orthorhombic Ga2PdY (space group Cmcm, No. 63) was studied in r²SCAN, where its net moment equals 0.00 μB per atom. Within r²SCAN+rVV10, orthorhombic UOCl3 (space group Cmcm, No. 63) is found to have a net moment of 0.00 μB per atom. Within r²SCAN, trigonal VSeS (space group P3m1, No. 156) (remark: the magnetic order is undecided) is found to have a net moment of 0.35 μB per atom. hexagonal Pd3Ni2Sr (space group P6/mmm, No. 191) was studied in r²SCAN, where its net moment equals 0.35 μB per atom. Within r²SCAN+U, Fe4F13 (space group P-4m2) is found to have a net moment of 0.00 μB per atom. spinel Co2MgO4 was studied in r²SCAN+U, where its net moment equals 0.00 μB per atom. tetragonal RuCrSbO6 (space group P4_2nm, No. 102) was studied in r²SCAN+U, where its net moment equals 0.11 μB per atom. Within r²SCAN+rVV10, cubic GaScRb2Cl6 (space group Fm-3m, No. 225) is found to have a net moment of 0.00 μB per atom.